Simulation summary

β-Si3N4(0001) with 6.0 NH2 and 6.0 NH per nm², band of the symmetric N-H stretch of weakly hydrogen-bonded NH2 bonded to Si (one mode per cell) at the reacting site before the step N-HfCl(NH2)2* + NH3 → N-Hf(NH2)3* + HCl (earlier: HfCl4 binds at N-H and loses Cl as HCl, then NH3 replaces the grafted group's Cl with NH2, releasing HCl (twice)), 1.5 nm² cell by PBEsol (remark: not checked against measurements) → IR band intensity per simulation cell (electric field along the surface normal) 0.2 km/mol
bare (0001)-oriented Ru, band of the antisymmetric Mo-F stretch of F bonded to Mo and Ru (the higher in wavenumber of 2 such; one mode per cell) at the reacting site after the step MoF6 → MoF5* + F*, slab model with a cell area of 1.0 nm² by r2SCAN+rVV10 (remark: not checked against measurements; the product may have lower forms) → IR band intensity per simulation cell (electric field along the surface normal) 0.0 km/mol
hydroxylated (101) face of α-cristobalite SiO2 with 4.9 OH nm⁻² present as single silanols, band of the scissor of CH2 bonded to two C (one mode per cell) at the reacting site after the step O-H* + SiMe3(NC4H8) → O-SiMe2(NC4H8)* + CH4, slab model with a cell area of 1.6 nm² by PBEsol (remark: not checked against measurements; the product may have lower forms) → IR band intensity per simulation cell (electric field along the surface normal) 0.1 km/mol
H-terminated Si(110) (apart from the reaction site), band of the symmetric C-H stretch of CH3 bonded to Si (mixed with the symmetric C-H stretch of CH3 bonded to Ga; one mode per cell) at the reacting site after the step Ga(CH3)3(g) → Ga(CH3)2* + CH3* (at two bonded surface atoms (bare Si and bare Si)), slab model with a cell area of 1.3 nm² by PBEsol (remark: not checked against measurements; the product may have lower forms; rough, from few k-points) → total in-plane IR intensity per cell (both components added) 4.7 km/mol
O/W(110) (2×1), 0.5 ML in threefold hollow sites, band of the skeletal bend at N bonded to two C and two W (mixed with the rock of CH3 bonded to N; symmetric W-N stretch of N bonded to two C and two W; the higher in wavenumber of 2 such; one mode per cell) at the reacting site after the step SiMe3(NMe2) → SiMe3* + NMe2*, slab model with a cell area of 1.1 nm² by rev-vdW-DF2 (remark: not checked against measurements; the product may have lower forms) → IR band intensity per simulation cell (electric field along the surface normal) 0.2 km/mol
bare Ir(111), band of the Ru-O stretch of O bonded to Ru (one mode per cell) at the reacting site after the step RuO4 → RuO3* + O*, 1.0 nm² cell by r2SCAN+rVV10 (remark: not checked against measurements; the product may have lower forms) → IR band intensity per simulation cell (electric field along the surface normal) 77 km/mol
hydroxylated α-Al2O3(0001), with 15.3 bridging OH per nm², band of the bend of OH bonded to two Al (the highest in wavenumber of 3 such; one mode per cell) at the reacting site after the step O-H* + (O)2MoF4* → (O)3MoF3* + HF (earlier: MoF6 binds at O-H and loses F as HF, then the grafted group loses F as HF to another O-H), 1.4 nm² cell by r2SCAN+rVV10 (remark: not checked against measurements; the product may have lower forms) → IR band intensity per simulation cell (electric field along the surface normal) 6.9 km/mol
uncovered GaAs(110), band of the umbrella of CH3 bonded to N (mixed with the antisymmetric deformation of CH3 bonded to Si; 2 modes per cell) at the reacting site after the step SiMe3(NMe2) → SiMe3* + NMe2*, slab model with a cell area of 1.4 nm² by rev-vdW-DF2 (remark: not checked against measurements; the product may have lower forms) → IR band intensity per simulation cell (electric field along the surface normal) 1.8 km/mol
Ge(100)-(2×1), with one SH and one H on each dimer, and every SH on the same side of the row, band of the rock of CH3 bonded to Si (mixed with the antisymmetric Si-C stretch of CH3 bonded to Si; bend of SH bonded to Ge; the 2nd highest in wavenumber of 3 such; 2 modes per cell) at the reacting site after the step S-H* + SiMe3(NMe2) → S-SiMe3* + HNMe2, 1.3 nm² cell by r2SCAN+rVV10 (remark: not checked against measurements; the product may have lower forms) → IR band intensity per simulation cell (electric field along the surface normal) 3.6 km/mol
a-InGaZnO4 (6.9 OH/nm²), band of the bend of OH bonded to Ga (the higher in wavenumber of 2 such; one mode per cell) at the reacting site after the step O-ZrCl3* + H2O → O-ZrCl2(OH)* + HCl (earlier: ZrCl4 binds at O-H and loses Cl as HCl), slab model with a cell area of 1.2 nm² by r2SCAN+rVV10 (remark: not checked against measurements; one small patch, and a learned potential made the glass; other bonds also changed, which the equation doesn't show; the product may have lower forms) → IR band intensity per simulation cell (electric field along the surface normal) 7.7 km/mol
uncovered InAs(110), band of the rock of CH3 bonded to N (the higher in wavenumber of 2 such; one mode per cell) at the reacting site after the step SiMe3(NMe2) → SiMe3* + NMe2*, slab model with a cell area of 1.6 nm² by PBEsol (remark: not checked against measurements; the product may have lower forms; rough, from few k-points) → total in-plane IR intensity per cell (both components added) 78 km/mol
bare (110)-oriented Mo, band of the bend of CH bonded to two C and two Mo (mixed with the skeletal bend at CH bonded to two C and two Mo; bend of CH bonded to two C and Mo; the 5th highest in wavenumber of 5 such; one mode per cell) at the reacting site after the step C5H5* → C5H4* + H* (earlier: Cp is adsorbed alone), slab model with a cell area of 1.1 nm² by rev-vdW-DF2 (remark: not checked against measurements; the product may have lower forms) → IR band intensity per simulation cell (electric field along the surface normal) 2.6 km/mol